First-principles data

Formula  Symmetry  System  Theory  Remark  Result
strontium iron hydride (Sr₂FeH₆)  Fm3̄m  (111) face, slab thickness = 8.6 Å  HSE06  doubtful  computed band gap 2.74 eV
Ti2SeS  Imm2  (100) surface, 8.4 Å film  r²SCAN  doubtful: it includes the strain energy of another functional's geometry  surface energy 1.43 J/m²
ordered Mg₀.₅CdZn₀.₅SO  Amm2  neutral Zn self-interstitial, 32-atom supercell  PW91  -  computed widest gap near the Fermi level 0.610 eV; computed gap between filled and empty levels 0.112 eV
K2SnAs2  C2/c  Sb substituting for Sn, 1 in 6  r2SCAN+D3(BJ)  -  net spin moment of the cell 1 μB; largest spin moment on one atom 0.091 μB
K2TaNbO6  Pm  neutral O vacancy (site 1 of 5), 30-atom cell  PBEsol  -  mean outward shift of the defect site's first shell of neighbours 0.070 Å; largest shift of a host atom 0.118 Å
(112̄0)-oriented ordered In₀.₅Ga₀.₅N surface  P3m1  slab thickness = 10.1 Å  PBEsol  -  electron affinity 4.69 eV
B₃GaIn₂N₃P₃  P31m  neutral P self-interstitial, pure-element reservoirs, 36-atom supercell  r²SCAN  doubtful: it includes the strain energy of another functional's geometry  defect formation energy 4.28 eV
Ge₂SbScSe₅  -  Sn on the Sb site in a sheet, substituted fraction x = 1/4  PBE  -  lattice constant a 3.968 Å; height between the outermost atoms 13.25 Å; mean distance from the doped site to its 6 nearest neighbours 2.948 Å; change in area per atom -0.810 %
AsGa₃In₄P₆  Cm  -  r2SCAN+rVV10  -  computed widest gap near the Fermi level 1.247 eV; computed gap between filled and empty levels 1.247 eV
ZnGa2O4  I41/amd  -  PBE  -  lattice constant a 5.986 Å; lattice constant c 8.461 Å
C₆Si₅Sn  C2  neutral C self-interstitial, 36-atom supercell  PBEsol  doubtful: the moment doesn't fit the electron count, so bands are partly filled on this k-mesh  computed widest gap near the Fermi level 0.642 eV; computed gap between filled and empty levels 0.000 eV
In  Im-3m  (110) surface, 7.9 Å film  PBE  -  density of states within about 0.2 eV of the Fermi level 0.511 states/eV per atom